At the WC level, Rb2AuH [R-3m] (remark: without LO-TO splitting) shows a highest Γ-point phonon frequency of 536 cm-1. At the r2SCAN meta-GGA level, SrAgIn [Imm2] (remark: without LO-TO splitting) shows a highest Γ-point phonon frequency of 136 cm-1. According to PET-OMAD-S (machine-learned potential), TiRhIrIn [F-43m] (remark: without LO-TO splitting) has a highest Γ-point phonon frequency of 207 cm-1. At the optPBE-vdW level, HfIr2Cu [P4/mmm] (remark: without LO-TO splitting) shows a highest Γ-point phonon frequency of 196 cm-1. At the rev-vdW-DF2 level, B11 TiAu [P4/nmm] (+2.4% uniaxial strain along [001], other dimensions held) (remark: without LO-TO splitting) shows a highest Γ-point phonon frequency of 273 cm-1. According to PET-MAD-S 1.6 (machine-learned potential), Ra2SrHf2O7 [I4/mmm] (remark: without LO-TO splitting) has a highest Γ-point phonon frequency of 744 cm-1. According to r2SCAN meta-GGA, hexacelsian (BaAl2Si2O8) [P-3] (remark: without LO-TO splitting) has a highest Γ-point phonon frequency of 1177 cm-1. At the PET-OMat-S (machine-learned potential) level, Ca2Pd3Si [R-3m] (-1% biaxial strain in the (11-20) plane) (remark: without LO-TO splitting) shows a highest Γ-point phonon frequency of 276 cm-1. According to PET-OMAD-S (machine-learned potential), ZrGe2 [Fddd] (on the lattice of TaGe2) (remark: without LO-TO splitting) has a highest Γ-point phonon frequency of 324 cm-1. According to SevenNet-l3i5 (machine-learned potential), Pb4Se2STe [Cmmm] (remark: without LO-TO splitting) has a highest Γ-point phonon frequency of 158 cm-1. According to SevenNet-0 (machine-learned potential), Ti7Cr [Cmmm] (remark: without LO-TO splitting) has a highest Γ-point phonon frequency of 173 cm-1. According to SevenNet-0 (machine-learned potential), BaSnBiTaO6 [Cm] (remark: without LO-TO splitting) has a highest Γ-point phonon frequency of 720 cm-1. According to PET-MAD-S 1.6 (machine-learned potential), Ga2Se2Te [I4_1md] (remark: without LO-TO splitting) has a highest Γ-point phonon frequency of 285 cm-1. According to r2SCAN meta-GGA, Tc2As3P5 [P1] (on the lattice of Mn2As3P5) (remark: without LO-TO splitting) has a highest Γ-point phonon frequency of 529 cm-1. According to DFT (PBEsol), Pt2Ni2CuRu3 [Fmmm] (remark: without LO-TO splitting) has a highest Γ-point phonon frequency of 269 cm-1. According to r2SCAN meta-GGA, Sc2TiB6 [P6/mmm] (remark: without LO-TO splitting) has a highest Γ-point phonon frequency of 846 cm-1.